Simulation summary

We ran r2SCAN-D4//ωB97X-D3(BJ) on the gas-phase ion-pair formation e⁻ + NbCl₅(py) → NbCl₄(py)⁺ + Cl⁻ + e⁻ (py: pyridine) (remark: not checked against measurements) and found that its thermodynamic threshold energy at 0 K is 6.47 eV. We ran CCSD(T)//ωB97X-D3(BJ) on the gas-phase dissociative electron attachment e⁻ + AlF3(PMe3) → AlF2(PMe3)⁻ (as loosely held pieces) + F (remark: not checked against measurements) and found that its thermodynamic threshold energy at 0 K is 5.89 eV. When the gas-phase dissociative electron attachment e⁻ + SnMe3(NiPr2) → SnMe2(NiPr2) + CH3⁻ is calculated with B2GP-PLYP-D3(BJ)//ωB97X-D3(BJ) (remark: not checked against measurements), the thermodynamic threshold energy at 0 K is 2.80 eV. We ran CCSD(T)//ωB97X-D3(BJ) on the gas-phase dissociative ionization e⁻ + CoMe(CO)3 → CoMe(CO)2 + CO⁺ + 2 e⁻ (remark: not checked against measurements; some of this molecule's thresholds have a large triples correction; a ground state's spin is unsure) and found that its thermodynamic threshold energy at 0 K is 15.62 eV. When the gas-phase dissociative ionization e⁻ + ZnMe2(SMe2) → ZnMe(SMe2) + CH3⁺ + 2 e⁻ is calculated with CCSD(T)//ωB97X-D3(BJ) (remark: not checked against measurements), the thermodynamic threshold energy at 0 K is 13.04 eV. We ran B2GP-PLYP-D3(BJ)//ωB97X-D3(BJ) on the gas-phase dissociative electron attachment e⁻ + Te(NH2)(NHtBu) → Te(NH2)⁻ + NHtBu (remark: not checked against measurements) and found that its thermodynamic threshold energy at 0 K is 0.64 eV. When the gas-phase dissociative ionization e⁻ + Sc(SMe)3 → Sc(SMe)2 + SMe⁺ (rearranged) + 2 e⁻ is calculated with PBE0-D3(BJ)//ωB97X-D3(BJ) (remark: not checked against measurements), the thermodynamic threshold energy at 0 K is 11.75 eV. We ran ωB97M-V//ωB97X-D3(BJ) on gas-phase formation of a rearranged NiPr₂⁺ ion via e⁻ + GaCl₂(NiPr₂) → GaCl₂ + NiPr₂⁺ + 2e⁻ (remark: not checked against measurements) and found that its thermodynamic threshold energy at 0 K is 7.73 eV. We ran r2SCAN-D4//ωB97X-D3(BJ) on the gas-phase dissociative ionization e⁻ + AsH(NEtMe)2 → As(NEtMe)2⁺ + H + 2 e⁻ (remark: not checked against measurements) and found that its thermodynamic threshold energy at 0 K is 8.40 eV. When the gas-phase ion-pair formation e⁻ + AsCl2(OiPr) → AsCl(OiPr)⁺ + Cl⁻ + e⁻ is calculated with r2SCAN-D4//ωB97X-D3(BJ) (remark: not checked against measurements), the thermodynamic threshold energy at 0 K is 7.34 eV. We ran CCSD(T)//ωB97X-D3(BJ) on the gas-phase ion-pair formation e⁻ + Ni(MeCp)H → Ni(MeCp)⁺ + H⁻ + e⁻ (remark: not checked against measurements; a ground state's spin is unsure) and found that its thermodynamic threshold energy at 0 K is 8.83 eV. When the gas-phase dissociative ionization e⁻ + S(NEtMe)2 → S(NEtMe)⁺ + NEtMe + 2 e⁻ is calculated with B2GP-PLYP-D3(BJ)//ωB97X-D3(BJ) (remark: not checked against measurements), the thermodynamic threshold energy at 0 K is 9.50 eV. We ran PBE0-D3(BJ)//ωB97X-D3(BJ) on the gas-phase dissociative electron attachment e⁻ + La(iPr-fmd)3 → La(iPr-fmd)2 + iPr-fmd⁻ (iPr-fmd: N,N'-diisopropylformamidinato) (remark: not checked against measurements) and found that its thermodynamic threshold energy at 0 K is 2.98 eV. We ran ωB97M-V//ωB97X-D3(BJ) on the gas-phase dissociative electron attachment e⁻ + SbCl2(OtBu) → SbCl(OtBu)⁻ + Cl (remark: not checked against measurements) and found that its thermodynamic threshold energy at 0 K is 1.94 eV. When the gas-phase dissociative electron attachment e⁻ + W(CO)4(NMe3) → W(CO)3(NMe3)⁻ + CO is calculated with ωB97M-V//ωB97X-D3(BJ) (remark: not checked against measurements), the thermodynamic threshold energy at 0 K is 0.95 eV. We ran ωB97M-V//ωB97X-D3(BJ) on the gas-phase ion-pair formation e⁻ + TeH(OtBu) → Te(OtBu)⁺ + H⁻ + e⁻ (remark: not checked against measurements) and found that its thermodynamic threshold energy at 0 K is 9.77 eV. When the gas-phase dissociative ionization e⁻ + ScCl2(OtBu) → ScCl2⁺ + OtBu + 2 e⁻ is calculated with PBE0-D3(BJ)//ωB97X-D3(BJ) (remark: not checked against measurements), the thermodynamic threshold energy at 0 K is 12.14 eV. We ran B2GP-PLYP-D3(BJ)//ωB97X-D3(BJ) on the gas-phase dissociative electron attachment e⁻ + CrCp(OH) → Cr(OH)⁻ + Cp (remark: not checked against measurements) and found that its thermodynamic threshold energy at 0 K is 2.69 eV. When the gas-phase ion-pair formation e⁻ + MnCp(CO)2(PH3) → MnCp(CO)2⁻ + PH3⁺ + e⁻ is calculated with r2SCAN-D4//ωB97X-D3(BJ) (remark: not checked against measurements; the double hybrid and the other functionals disagree), the thermodynamic threshold energy at 0 K is 9.80 eV. When the gas-phase DEA pathway of BCl₂(NC₄H₈) with BCl₂⁻ as the ionic fragment and NC₄H₈ as the neutral fragment (ligand: pyrrolidino) is calculated with CCSD(T)//ωB97X-D3(BJ) (remark: not checked against measurements), the thermodynamic threshold energy at 0 K is 4.01 eV. We ran CCSD(T)//ωB97X-D3(BJ) on the gas-phase ion-pair formation e⁻ + HfF4(NCMe) → HfF3(NCMe)⁺ + F⁻ + e⁻ (NCMe: acetonitrile) (remark: not checked against measurements) and found that its thermodynamic threshold energy at 0 K is 9.13 eV. We ran r2SCAN-D4//ωB97X-D3(BJ) on the gas-phase dissociative ionization e⁻ + Ru(CO)4(py) → Ru(CO)3(py) + CO⁺ + 2 e⁻ (py: pyridine) (remark: not checked against measurements) and found that its thermodynamic threshold energy at 0 K is 15.15 eV. When the gas-phase dissociative electron attachment e⁻ + GaPhCl2 → GaCl2⁻ + Ph is calculated with CCSD(T)//ωB97X-D3(BJ) (remark: not checked against measurements), the thermodynamic threshold energy at 0 K is 0.69 eV. We ran B2GP-PLYP-D3(BJ)//ωB97X-D3(BJ) on the gas-phase dissociative electron attachment e⁻ + Co(acac)(C4H6) → Co(acac)⁻ + 1,3-C4H6 (acac: acetylacetonato, ligand: butadiene) (remark: not checked against measurements) and found that its thermodynamic threshold energy at 0 K is 1.44 eV. We ran r2SCAN-D4//ωB97X-D3(BJ) on the gas-phase dissociative electron attachment e⁻ + IrCp(vtms)(CO) → Ir(vtms)(CO)⁻ + Cp (vtms: vinyltrimethylsilane) (remark: not checked against measurements) and found that its thermodynamic threshold energy at 0 K is 1.96 eV. We ran PBE0-D3(BJ)//ωB97X-D3(BJ) on the gas-phase dissociative electron attachment e⁻ + VCpF → VCp⁻ + F (remark: not checked against measurements; a ground state's spin is unsure) and found that its thermodynamic threshold energy at 0 K is 6.11 eV. We ran CCSD(T)//ωB97X-D3(BJ) on the gas-phase dissociative electron attachment e⁻ + ZnEt2(AsH3) → ZnEt(AsH3) + C2H5⁻ (remark: not checked against measurements) and found that its thermodynamic threshold energy at 0 K is 3.19 eV. When the gas-phase dissociative electron attachment e⁻ + ScH(OiPr)2 → Sc(OiPr)2 + H⁻ is calculated with PBE0-D3(BJ)//ωB97X-D3(BJ) (remark: not checked against measurements), the thermodynamic threshold energy at 0 K is 2.32 eV. When the gas-phase dissociative ionization e⁻ + MoCl2(NMe2) → MoCl2 + NMe2⁺ (rearranged) + 2 e⁻ is calculated with ωB97M-V//ωB97X-D3(BJ) (remark: not checked against measurements), the thermodynamic threshold energy at 0 K is 9.07 eV. We ran B2GP-PLYP-D3(BJ)//ωB97X-D3(BJ) on the gas-phase ion-pair formation e⁻ + SnCl3(hfac) → SnCl2(hfac)⁺ + Cl⁻ + e⁻ (hfac: hexafluoroacetylacetonato) (remark: not checked against measurements) and found that its thermodynamic threshold energy at 0 K is 7.37 eV. When the gas-phase ion-pair formation e⁻ + MnCp(CO)(CNMe) → MnCp(CO)⁺ + CNMe⁻ (as loosely held pieces) + e⁻ (CNMe: methyl isocyanide) is calculated with B2GP-PLYP-D3(BJ)//ωB97X-D3(BJ) (remark: not checked against measurements; a ground state's spin is unsure; spin-contaminated), the thermodynamic threshold energy at 0 K is 7.28 eV. When the gas-phase dissociative ionization e⁻ + SbH2(NiPr2) → SbH(NiPr2)⁺ + H + 2 e⁻ is calculated with B2GP-PLYP-D3(BJ)//ωB97X-D3(BJ) (remark: not checked against measurements), the thermodynamic threshold energy at 0 K is 8.83 eV.